Relaxed structures from a DFT study of OH adsorbed on Ir(211) precovered with 1.6 (EtCp) per nm²

They can include metastable forms and reference structures, such as a clean host or a free molecule. Learned potentials proposed many of the starting structures, and made any amorphous part.

A slab (C21H28Ir120O), relaxed in rev-vdW-DF2 with the first 60 atoms held:
170
Lattice="13.643 0 0 -2.7286 13.3674 0 0 0 25" pbc="T T F"
Ir 6.822 0 6
Ir -0.273 1.337 6
Ir 6.276 2.674 6
Ir -0.819 4.01 6
Ir 5.73 5.347 6
Ir -1.364 6.684 6
Ir 5.184 8.02 6
Ir -1.91 9.357 6
Ir 4.639 10.694 6
Ir -2.456 12.031 6
Ir 2.183 0.446 6.788
Ir 8.732 1.782 6.788
Ir 1.637 3.119 6.788
Ir 8.186 4.456 6.788
Ir 1.091 5.792 6.788
Ir 7.64 7.129 6.788
Ir 0.546 8.466 6.788
Ir 7.094 9.803 6.788
Ir 0 11.139 6.788
Ir 6.549 12.476 6.788
Ir 11.187 0.891 7.575
Ir 4.093 2.228 7.575
Ir 10.642 3.565 7.575
Ir 3.547 4.901 7.575
Ir 10.096 6.238 7.575
Ir 3.002 7.575 7.575
Ir 9.55 8.912 7.575
Ir 2.456 10.248 7.575
Ir 9.004 11.585 7.575
Ir 1.91 12.922 7.575
Ir 0 0 8.363
Ir 6.549 1.337 8.363
Ir -0.546 2.674 8.363
Ir 6.003 4.01 8.363
Ir -1.091 5.347 8.363
Ir 5.457 6.684 8.363
Ir -1.637 8.02 8.363
Ir 4.912 9.357 8.363
Ir -2.183 10.694 8.363
Ir 4.366 12.031 8.363
Ir 9.004 0.446 9.151
Ir 1.91 1.782 9.151
Ir 8.459 3.119 9.151
Ir 1.364 4.456 9.151
Ir 7.913 5.792 9.151
Ir 0.819 7.129 9.151
Ir 7.367 8.466 9.151
Ir 0.273 9.803 9.151
Ir 6.822 11.139 9.151
Ir -0.273 12.476 9.151
Ir 4.366 0.891 9.938
Ir 10.914 2.228 9.938
Ir 3.82 3.565 9.938
Ir 10.369 4.901 9.938
Ir 3.274 6.238 9.938
Ir 9.823 7.575 9.938
Ir 2.729 8.912 9.938
Ir 9.277 10.248 9.938
Ir 2.183 11.585 9.938
Ir 8.732 12.922 9.938
Ir 6.791 0.003 10.71
Ir 13.346 1.338 10.717
Ir 6.249 2.668 10.717
Ir 12.802 4.01 10.717
Ir 5.704 5.348 10.732
Ir 12.258 6.674 10.723
Ir 5.165 8.013 10.723
Ir 11.705 9.353 10.724
Ir 4.613 10.681 10.726
Ir 11.159 12.02 10.718
Ir 8.698 1.776 11.449
Ir 8.159 4.459 11.45
Ir -0.019 11.13 11.447
Ir 2.148 0.445 11.456
Ir 1.605 3.127 11.48
Ir 1.07 5.781 11.481
Ir 7.619 7.137 11.479
Ir 0.531 8.454 11.453
Ir 7.074 9.786 11.483
Ir 6.517 12.46 11.461
Ir 11.189 0.88 12.249
Ir 4.096 2.247 12.274
Ir 10.65 3.549 12.277
Ir 3.548 4.911 12.287
Ir 10.106 6.251 12.28
Ir 3.013 7.578 12.329
Ir 9.549 8.914 12.286
Ir 2.464 10.246 12.297
Ir 9.014 11.584 12.313
Ir 1.912 12.903 12.277
Ir 13.09 2.674 13.127
Ir 6.006 4.006 13.123
Ir -1.091 5.354 13.138
Ir 5.466 6.683 13.138
Ir -1.636 8.025 13.127
Ir 4.917 9.351 13.107
Ir -2.176 10.694 13.134
Ir 4.358 12.042 13.095
Ir 10.91 13.356 13.122
Ir 6.54 1.341 13.152
Ir 0.219 9.8 13.748
Ir 8.949 0.448 13.768
Ir 1.879 1.744 13.759
Ir 8.433 3.098 13.773
Ir 7.894 5.75 13.757
Ir 0.784 7.152 13.764
Ir 6.788 11.171 13.778
Ir -0.301 12.474 13.77
Ir 1.309 4.436 13.899
Ir 7.317 8.461 13.918
Ir 4.263 0.869 14.487
Ir 10.832 2.252 14.542
Ir 10.277 4.841 14.499
Ir 8.652 12.928 14.527
Ir 3.74 3.503 14.556
Ir 3.187 6.226 14.566
Ir 9.751 7.506 14.552
Ir 2.669 8.934 14.591
Ir 9.214 10.259 14.562
Ir 2.091 11.613 14.6
H 5.7 11.057 15.813
O 11.476 0.969 16.11
C 1.489 4.448 16.077
C 7.544 8.516 16.1
H 6.619 4.043 16.202
H -0.994 7.61 16.206
H 12.421 1.155 16.283
H 7.688 0.011 16.425
C 2.584 3.465 16.372
C 2.115 5.777 16.375
C 8.586 7.474 16.369
C 8.251 9.809 16.408
H 0.485 4.248 16.475
H 6.538 8.357 16.512
C 1.909 9.41 16.554
C 3.357 9.428 16.611
C 9.646 9.546 16.644
C 1.462 10.834 16.55
H 2.366 2.453 16.718
C 3.817 4.151 16.681
C 3.517 5.602 16.657
H 8.317 6.467 16.694
H 1.515 6.612 16.735
C 9.861 8.082 16.672
C 3.79 10.813 16.674
C 2.635 11.662 16.712
H 7.739 10.677 16.819
H 0.457 11.134 16.843
C 5.189 11.251 16.809
H 1.283 8.627 16.977
H 3.988 8.616 16.977
H 10.328 10.244 17.133
H 2.651 12.689 17.073
C 6.308 4.209 17.245
H 4.138 6.32 17.196
C -1.294 7.897 17.227
C 5.402 12.712 17.184
H 6.475 12.949 17.236
H 4.988 2.491 17.333
H -1.203 8.993 17.302
H 6.287 5.297 17.418
H 10.853 6.34 17.394
C 4.94 3.58 17.507
C 10.924 7.434 17.518
H 5.702 10.567 17.508
H 7.072 3.776 17.907
H -0.593 7.447 17.948
H 4.951 12.948 18.161
H 4.67 3.719 18.573
H 10.678 7.649 18.578

A slab (C21H28Ir120O), relaxed in rev-vdW-DF2 with the first 60 atoms held:
170
Lattice="13.643 0 0 -2.7286 13.3674 0 0 0 25" pbc="T T F"
Ir 6.822 0 6
Ir -0.273 1.337 6
Ir 6.276 2.674 6
Ir -0.819 4.01 6
Ir 5.73 5.347 6
Ir -1.364 6.684 6
Ir 5.184 8.02 6
Ir -1.91 9.357 6
Ir 4.639 10.694 6
Ir -2.456 12.031 6
Ir 2.183 0.446 6.788
Ir 8.732 1.782 6.788
Ir 1.637 3.119 6.788
Ir 8.186 4.456 6.788
Ir 1.091 5.792 6.788
Ir 7.64 7.129 6.788
Ir 0.546 8.466 6.788
Ir 7.094 9.803 6.788
Ir 0 11.139 6.788
Ir 6.549 12.476 6.788
Ir 11.187 0.891 7.575
Ir 4.093 2.228 7.575
Ir 10.642 3.565 7.575
Ir 3.547 4.901 7.575
Ir 10.096 6.238 7.575
Ir 3.002 7.575 7.575
Ir 9.55 8.912 7.575
Ir 2.456 10.248 7.575
Ir 9.004 11.585 7.575
Ir 1.91 12.922 7.575
Ir 0 0 8.363
Ir 6.549 1.337 8.363
Ir -0.546 2.674 8.363
Ir 6.003 4.01 8.363
Ir -1.091 5.347 8.363
Ir 5.457 6.684 8.363
Ir -1.637 8.02 8.363
Ir 4.912 9.357 8.363
Ir -2.183 10.694 8.363
Ir 4.366 12.031 8.363
Ir 9.004 0.446 9.151
Ir 1.91 1.782 9.151
Ir 8.459 3.119 9.151
Ir 1.364 4.456 9.151
Ir 7.913 5.792 9.151
Ir 0.819 7.129 9.151
Ir 7.367 8.466 9.151
Ir 0.273 9.803 9.151
Ir 6.822 11.139 9.151
Ir -0.273 12.476 9.151
Ir 4.366 0.891 9.938
Ir 10.914 2.228 9.938
Ir 3.82 3.565 9.938
Ir 10.369 4.901 9.938
Ir 3.274 6.238 9.938
Ir 9.823 7.575 9.938
Ir 2.729 8.912 9.938
Ir 9.277 10.248 9.938
Ir 2.183 11.585 9.938
Ir 8.732 12.922 9.938
Ir 6.791 0.003 10.71
Ir 13.346 1.338 10.717
Ir 6.249 2.668 10.717
Ir 12.802 4.01 10.717
Ir 5.704 5.348 10.732
Ir 12.257 6.674 10.723
Ir 5.165 8.013 10.723
Ir 11.705 9.353 10.724
Ir 4.613 10.681 10.726
Ir 11.159 12.019 10.718
Ir 8.698 1.776 11.449
Ir 8.159 4.459 11.45
Ir -0.019 11.13 11.447
Ir 2.148 0.445 11.456
Ir 1.605 3.126 11.48
Ir 1.07 5.781 11.481
Ir 7.619 7.137 11.479
Ir 0.531 8.454 11.453
Ir 7.074 9.786 11.483
Ir 6.517 12.46 11.461
Ir 11.189 0.88 12.25
Ir 4.095 2.246 12.274
Ir 10.65 3.549 12.277
Ir 3.548 4.91 12.287
Ir 10.106 6.251 12.28
Ir 3.013 7.577 12.329
Ir 9.549 8.914 12.286
Ir 2.464 10.246 12.296
Ir 9.014 11.583 12.314
Ir 1.912 12.903 12.278
Ir 13.089 2.674 13.127
Ir 6.005 4.006 13.124
Ir -1.092 5.354 13.138
Ir 5.466 6.683 13.138
Ir -1.636 8.024 13.127
Ir 4.917 9.351 13.107
Ir -2.176 10.694 13.134
Ir 4.357 12.042 13.095
Ir 10.91 13.356 13.122
Ir 6.54 1.341 13.152
Ir 0.218 9.8 13.748
Ir 8.948 0.448 13.768
Ir 1.878 1.744 13.759
Ir 8.433 3.098 13.773
Ir 7.894 5.75 13.757
Ir 0.784 7.151 13.764
Ir 6.788 11.171 13.778
Ir -0.301 12.474 13.77
Ir 1.308 4.436 13.899
Ir 7.317 8.461 13.918
Ir 4.263 0.868 14.487
Ir 10.831 2.252 14.542
Ir 10.277 4.84 14.499
Ir 8.651 12.928 14.527
Ir 3.739 3.502 14.557
Ir 3.188 6.225 14.567
Ir 9.75 7.505 14.553
Ir 2.668 8.933 14.591
Ir 9.213 10.259 14.562
Ir 2.09 11.613 14.601
H 5.695 11.061 15.816
O 11.475 0.968 16.11
C 1.487 4.451 16.077
C 7.541 8.515 16.099
H 6.619 3.968 16.203
H -0.999 7.604 16.212
H 12.42 1.154 16.282
H 7.671 0.015 16.415
C 2.578 3.463 16.37
C 2.12 5.777 16.376
C 8.581 7.472 16.368
C 8.248 9.808 16.408
H 0.483 4.255 16.474
H 6.535 8.356 16.511
C 1.456 10.829 16.549
C 1.905 9.407 16.552
C 3.354 9.428 16.61
C 9.643 9.543 16.645
H 2.355 2.45 16.714
C 3.814 4.142 16.682
C 3.522 5.595 16.657
H 8.312 6.465 16.692
H 1.525 6.613 16.74
C 9.856 8.079 16.673
C 3.783 10.815 16.674
C 2.626 11.661 16.714
H 7.736 10.675 16.819
H 0.449 11.127 16.838
C 5.182 11.258 16.808
H 1.28 8.622 16.975
H 3.987 8.618 16.977
H 10.325 10.239 17.135
H 2.639 12.687 17.076
C 6.308 4.164 17.241
H 4.147 6.31 17.195
C -1.3 7.889 17.234
C 5.388 12.721 17.178
H 6.459 12.964 17.23
H -1.207 8.984 17.312
H 4.958 2.473 17.355
H 6.305 5.256 17.388
H 10.845 6.334 17.395
C 4.929 3.564 17.514
C 10.917 7.428 17.521
H 5.696 10.579 17.512
H 7.063 3.734 17.915
H -0.6 7.436 17.954
H 4.933 12.959 18.152
H 4.663 3.724 18.578
H 10.669 7.642 18.58

A slab (C21H28Ir120O), relaxed in rev-vdW-DF2 with the first 60 atoms held:
170
Lattice="13.643 0 0 -2.7286 13.3674 0 0 0 25" pbc="T T F"
Ir 6.822 0 6
Ir -0.273 1.337 6
Ir 6.276 2.674 6
Ir -0.819 4.01 6
Ir 5.73 5.347 6
Ir -1.364 6.684 6
Ir 5.184 8.02 6
Ir -1.91 9.357 6
Ir 4.639 10.694 6
Ir -2.456 12.031 6
Ir 2.183 0.446 6.788
Ir 8.732 1.782 6.788
Ir 1.637 3.119 6.788
Ir 8.186 4.456 6.788
Ir 1.091 5.792 6.788
Ir 7.64 7.129 6.788
Ir 0.546 8.466 6.788
Ir 7.094 9.803 6.788
Ir 0 11.139 6.788
Ir 6.549 12.476 6.788
Ir 11.187 0.891 7.575
Ir 4.093 2.228 7.575
Ir 10.642 3.565 7.575
Ir 3.547 4.901 7.575
Ir 10.096 6.238 7.575
Ir 3.002 7.575 7.575
Ir 9.55 8.912 7.575
Ir 2.456 10.248 7.575
Ir 9.004 11.585 7.575
Ir 1.91 12.922 7.575
Ir 0 0 8.363
Ir 6.549 1.337 8.363
Ir -0.546 2.674 8.363
Ir 6.003 4.01 8.363
Ir -1.091 5.347 8.363
Ir 5.457 6.684 8.363
Ir -1.637 8.02 8.363
Ir 4.912 9.357 8.363
Ir -2.183 10.694 8.363
Ir 4.366 12.031 8.363
Ir 9.004 0.446 9.151
Ir 1.91 1.782 9.151
Ir 8.459 3.119 9.151
Ir 1.364 4.456 9.151
Ir 7.913 5.792 9.151
Ir 0.819 7.129 9.151
Ir 7.367 8.466 9.151
Ir 0.273 9.803 9.151
Ir 6.822 11.139 9.151
Ir -0.273 12.476 9.151
Ir 4.366 0.891 9.938
Ir 10.914 2.228 9.938
Ir 3.82 3.565 9.938
Ir 10.369 4.901 9.938
Ir 3.274 6.238 9.938
Ir 9.823 7.575 9.938
Ir 2.729 8.912 9.938
Ir 9.277 10.248 9.938
Ir 2.183 11.585 9.938
Ir 8.732 12.922 9.938
Ir 6.791 0.003 10.71
Ir 13.342 1.334 10.718
Ir 6.249 2.669 10.717
Ir 12.808 4.007 10.714
Ir 5.703 5.349 10.731
Ir 12.254 6.677 10.723
Ir 5.165 8.01 10.724
Ir 11.705 9.351 10.725
Ir 4.614 10.683 10.726
Ir 11.158 12.025 10.719
Ir 8.7 1.777 11.447
Ir 8.159 4.46 11.45
Ir -0.021 11.129 11.445
Ir 2.15 0.444 11.454
Ir 1.608 3.127 11.48
Ir 1.071 5.78 11.48
Ir 7.622 7.137 11.478
Ir 0.53 8.454 11.453
Ir 7.072 9.786 11.483
Ir 6.519 12.461 11.46
Ir 11.187 0.909 12.28
Ir 4.097 2.244 12.274
Ir 10.645 3.574 12.255
Ir 3.549 4.909 12.286
Ir 10.11 6.232 12.318
Ir 3.014 7.577 12.331
Ir 9.552 8.901 12.287
Ir 2.465 10.245 12.297
Ir 9.016 11.569 12.285
Ir 1.913 12.902 12.276
Ir 13.092 2.672 13.12
Ir 6.001 4.011 13.13
Ir -1.088 5.353 13.122
Ir 5.472 6.682 13.143
Ir -1.634 8.025 13.131
Ir 4.914 9.349 13.106
Ir -2.179 10.694 13.131
Ir 4.36 12.05 13.096
Ir 10.907 13.355 13.134
Ir 6.541 1.336 13.153
Ir 0.218 9.8 13.747
Ir 8.976 0.453 13.77
Ir 1.877 1.742 13.756
Ir 8.402 3.095 13.763
Ir 7.896 5.749 13.759
Ir 0.787 7.15 13.764
Ir 6.785 11.164 13.778
Ir -0.304 12.473 13.768
Ir 1.309 4.436 13.9
Ir 7.312 8.475 13.92
Ir 4.262 0.866 14.486
Ir 10.843 2.183 14.543
Ir 10.294 4.848 14.531
Ir 8.628 12.939 14.5
Ir 3.737 3.499 14.556
Ir 3.19 6.223 14.569
Ir 9.744 7.522 14.557
Ir 2.666 8.931 14.59
Ir 9.211 10.275 14.559
Ir 2.088 11.612 14.602
H 5.681 11.076 15.829
C 1.483 4.446 16.077
C 7.537 8.536 16.1
O 10.764 3.568 16.17
H 6.615 3.883 16.2
H -1.003 7.613 16.212
C 2.568 3.453 16.368
C 2.121 5.77 16.378
C 8.581 7.497 16.372
C 8.242 9.832 16.406
H 7.655 0.011 16.475
H 0.477 4.249 16.47
H 6.532 8.376 16.514
C 1.892 9.403 16.548
C 1.444 10.826 16.545
C 3.34 9.421 16.614
C 9.637 9.572 16.646
H 2.337 2.441 16.706
H 9.936 3.379 16.652
C 3.808 4.126 16.68
C 3.522 5.581 16.658
H 8.314 6.491 16.701
H 1.53 6.607 16.746
C 9.854 8.109 16.677
C 3.77 10.807 16.682
C 2.615 11.655 16.718
H 7.726 10.698 16.814
H 0.437 11.125 16.831
C 5.169 11.247 16.824
H 1.263 8.618 16.965
H 3.968 8.609 16.984
H 10.317 10.272 17.134
H 2.627 12.68 17.082
C 6.305 4.112 17.231
H 4.15 6.292 17.198
C -1.3 7.917 17.229
C 5.368 12.703 17.227
H 6.319 5.208 17.346
H -1.204 9.013 17.287
H 6.439 12.944 17.287
H 4.926 2.446 17.37
H 10.842 6.37 17.42
C 4.916 3.54 17.516
C 10.916 7.464 17.528
H 5.684 10.556 17.515
H 7.048 3.69 17.926
H -0.6 7.473 17.955
H 4.909 12.918 18.206
H 4.658 3.717 18.58
H 10.674 7.697 18.585
